According to r2SCAN meta-GGA, CoNbNiRh [Pmmm] has a worst-axis resistivity scaling figure of merit ρ0 × λ of 22.9 ×10⁻¹⁶ Ω m² and a transport spin polarization of -34 %.